When the reaction Cu(iPr-amd)* + H* → Cu* + HiPr-amd* on Cu(111) (HiPr-amd: N,N'-diisopropylacetamidine, iPr-amd: N,N'-diisopropylacetamidinate) is calculated with harmonic transition-state theory on RPBE//rev-vdW-DF2 (remark: the saddle is only one stage's, and another may be higher; DFT didn't follow the whole path), the common logarithm of the rate constant of the forward reaction in s⁻¹ per site, at 200 °C and unit coverages is 2.9, the common logarithm of the rate constant of the forward reaction in s⁻¹ per site, at 300 °C and unit coverages is 4.7, the common logarithm of the rate constant of the forward reaction in s⁻¹ per site, at 400 °C and unit coverages is 5.9 and the lg(k_rev/s⁻¹) at 300 °C, site-normalised, unit coverages is 3.5.
When the reaction Ru(tmm)(CO)3* + O* → Ru(CO)3* + CH2C(CH2)CH2O* on Ru(0001) precovered with 5.0 O per nm² (1.59 nm² cell, tmm: trimethylenemethane) is calculated with harmonic transition-state theory on RPBE//rev-vdW-DF2 (remark: the barrier may be too low, as DFT didn't follow the whole path; DFT didn't follow the whole path; the saddle is mainly another motion than the bond's breaking; may be too fast, as any rise to the separated fragments isn't counted), the common logarithm of the rate constant of the forward reaction in s⁻¹ per site, at 200 °C and unit coverages is -5.5, the common logarithm of the rate constant of the forward reaction in s⁻¹ per site, at 300 °C and unit coverages is -2.4 and the common logarithm of the rate constant of the forward reaction in s⁻¹ per site, at 400 °C and unit coverages is -0.2.
We ran harmonic transition-state theory on rev-vdW-DF2 on the surface dissociation step H2(ad) → 2 H(ad) on iridium(111) with a pre-existing fluorine coverage of 13.6 atoms per nm² (surface cell area 1.03 nm²) (remark: this method missed its lab check on clean surfaces' barriers) and found that its log10 of the rate constant of the forward reaction in s⁻¹ at 200 °C is 10.1, its log10 of the rate constant of the forward reaction in s⁻¹ at 300 °C is 10.6, its log10 of the rate constant of the forward reaction in s⁻¹ at 400 °C is 10.9, its lg(k_rev/s⁻¹) at 300 °C, site-normalised, unit coverages is 10.3 and its log₁₀ of the reaction probability per gas-surface collision at 300 °C, without blocking by the layer is 0.0.
When RuH2* dissociation to RuH* + H* over the Ru/Si-terminated CsCl-type RuSi(110) slab is calculated with harmonic transition-state theory on r2SCAN+rVV10//rev-vdW-DF2 (remark: the same calculation in rev-vdW-DF2 missed its lab check on barriers), the log10 of the rate constant of the forward reaction in s⁻¹ at 200 °C is 7.6, the log10 of the rate constant of the forward reaction in s⁻¹ at 300 °C is 8.6, the log10 of the rate constant of the forward reaction in s⁻¹ at 400 °C is 9.3 and the lg(k_rev/s⁻¹) at 300 °C, site-normalised, unit coverages is 11.9.
We ran harmonic transition-state theory on rev-vdW-DF2 on the cyclo[CH2CH2CHCHCH](ad) → HCp(ad) + H(ad) step on the mixed Co/Si termination of CoSi(100) (remark: this method missed its lab check on barriers) and found that its log10 of the rate constant of the forward reaction in s⁻¹ at 200 °C is 4.1, its log10 of the rate constant of the forward reaction in s⁻¹ at 300 °C is 5.6, its log10 of the rate constant of the forward reaction in s⁻¹ at 400 °C is 6.7 and its lg(k_rev/s⁻¹) at 300 °C, site-normalised, unit coverages is 8.5.
We ran harmonic transition-state theory on optB88-vdW//rev-vdW-DF2 on AlH(CH3)I(ads) → Al(CH3)I(ads) + H(ads) on Al-terminated Al3Ta(110) (remark: the same calculation in rev-vdW-DF2 missed its lab check on barriers) and found that its log10 of the rate constant of the forward reaction in s⁻¹ at 200 °C is 6.7, its log10 of the rate constant of the forward reaction in s⁻¹ at 300 °C is 8.0, its log10 of the rate constant of the forward reaction in s⁻¹ at 400 °C is 8.9 and its log10 of the reactive sticking probability at 300 °C is 0.0.
When the reaction of Al(CH3CH(CH2)CH3)2* with TiCl4* to form Al(CH3CH(CH2)CH3)2Cl* and TiCl3* on Al-terminated Al3Ti(110) is calculated with harmonic transition-state theory on rev-vdW-DF2 (remark: this method missed its lab check on barriers; further bonds break past the saddle), the common logarithm of the rate constant of the forward reaction in s⁻¹ per site, at 200 °C and unit coverages is 5.7, the common logarithm of the rate constant of the forward reaction in s⁻¹ per site, at 300 °C and unit coverages is 6.9, the common logarithm of the rate constant of the forward reaction in s⁻¹ per site, at 400 °C and unit coverages is 7.7 and the lg(k_rev/s⁻¹) at 300 °C, site-normalised, unit coverages is 9.5.
When the reaction NH3* + I* → NH2* + HI* on Al/Co-terminated CoAl(110) is calculated with harmonic transition-state theory on rev-vdW-DF2 (remark: this method missed its lab check on barriers), the common logarithm of the rate constant of the forward reaction in s⁻¹ per site, at 200 °C and unit coverages is -7.0, the common logarithm of the rate constant of the forward reaction in s⁻¹ per site, at 300 °C and unit coverages is -3.7, the common logarithm of the rate constant of the forward reaction in s⁻¹ per site, at 400 °C and unit coverages is -1.4 and the lg(k_rev/s⁻¹) at 300 °C, site-normalised, unit coverages is 11.3.
We ran harmonic transition-state theory on optB88-vdW//rev-vdW-DF2 on the surface reaction CHCHCHCHC(ads) + O(ads) → CCHCHCHC(ads) + OH(ads) on Rh(111) (remark: the same calculation in rev-vdW-DF2 missed its lab check on barriers) and found that its common logarithm of the rate constant of the forward reaction in s⁻¹ per site, at 200 °C and unit coverages is 0.0, its common logarithm of the rate constant of the forward reaction in s⁻¹ per site, at 300 °C and unit coverages is 2.4, its common logarithm of the rate constant of the forward reaction in s⁻¹ per site, at 400 °C and unit coverages is 4.2 and its lg(k_rev/s⁻¹) at 300 °C, site-normalised, unit coverages is 1.8.
We ran harmonic transition-state theory on rev-vdW-DF2 on the reaction BH2F* → BH2* + F* on Mo(321) (remark: this method missed its lab check on barriers) and found that its log10 of the rate constant of the forward reaction in s⁻¹ at 200 °C is 10.3, its log10 of the rate constant of the forward reaction in s⁻¹ at 300 °C is 10.7, its log10 of the rate constant of the forward reaction in s⁻¹ at 400 °C is 11.0, its lg(k_rev/s⁻¹) at 300 °C, site-normalised, unit coverages is -0.4 and its log10 of the reactive sticking probability at 300 °C is 0.0.
We ran harmonic transition-state theory on r2SCAN+rVV10//rev-vdW-DF2 on the reaction Sc(CH3)I2* → ScI2* + CH3* on Al/Sc-terminated Al3Sc(111) (remark: the same calculation in rev-vdW-DF2 missed its lab check on barriers) and found that its log10 of the rate constant of the forward reaction in s⁻¹ at 200 °C is 6.2, its log10 of the rate constant of the forward reaction in s⁻¹ at 300 °C is 7.3, its log10 of the rate constant of the forward reaction in s⁻¹ at 400 °C is 8.1 and its lg(k_rev/s⁻¹) at 300 °C, site-normalised, unit coverages is 9.2.
We ran harmonic transition-state theory on rev-vdW-DF2 on Ti(NH)Br* → TiBr* + NH* on N/Ti-terminated TiN(100) (remark: this method missed its lab check on barriers; the saddle has no imaginary mode on a rigid slab) and found that its log10 of the rate constant of the forward reaction in s⁻¹ at 200 °C is -15.5, its log10 of the rate constant of the forward reaction in s⁻¹ at 300 °C is -10.6, its log10 of the rate constant of the forward reaction in s⁻¹ at 400 °C is -7.1 and its lg(k_rev/s⁻¹) at 300 °C, site-normalised, unit coverages is 10.6.
We ran harmonic transition-state theory on RPBE//rev-vdW-DF2 on the reaction MoF3* → MoF2* + F* on Si-terminated Mo3Si(110) (remark: further bonds break past the saddle) and found that its log10 of the rate constant of the forward reaction in s⁻¹ at 200 °C is 13.0, its log10 of the rate constant of the forward reaction in s⁻¹ at 300 °C is 13.1, its log10 of the rate constant of the forward reaction in s⁻¹ at 400 °C is 13.1 and its lg(k_rev/s⁻¹) at 300 °C, site-normalised, unit coverages is 9.6.
When O loss from HCO* to give CH* and O* on Si-terminated C49-TiSi2(021) (a axis shortest, b axis longest) is calculated with harmonic transition-state theory on optB88-vdW//rev-vdW-DF2 (remark: the same calculation in rev-vdW-DF2 missed its lab check on barriers), the log10 of the rate constant of the forward reaction in s⁻¹ at 200 °C is 10.0, the log10 of the rate constant of the forward reaction in s⁻¹ at 300 °C is 10.5, the log10 of the rate constant of the forward reaction in s⁻¹ at 400 °C is 10.8 and the lg(k_rev/s⁻¹) at 300 °C, site-normalised, unit coverages is -6.9.
When the reaction CuCl* + H* → Cu* + HCl* on Al-terminated θ-CuAl2(001) is calculated with harmonic transition-state theory on rev-vdW-DF2 (remark: this method missed its lab check on barriers; a lower minimum lies just before the saddle), the common logarithm of the rate constant of the forward reaction in s⁻¹ per site, at 200 °C and unit coverages is -3.6, the common logarithm of the rate constant of the forward reaction in s⁻¹ per site, at 300 °C and unit coverages is -0.6 and the common logarithm of the rate constant of the forward reaction in s⁻¹ per site, at 400 °C and unit coverages is 1.6.
We ran harmonic transition-state theory on RPBE//rev-vdW-DF2 on Al(CH3)Br(ads) → AlBr(ads) + CH3(ads) on γ-TiAl(110) with Al termination and found that its log10 of the rate constant of the forward reaction in s⁻¹ at 200 °C is 7.7, its log10 of the rate constant of the forward reaction in s⁻¹ at 300 °C is 8.5, its log10 of the rate constant of the forward reaction in s⁻¹ at 400 °C is 9.0 and its lg(k_rev/s⁻¹) at 300 °C, site-normalised, unit coverages is 10.4.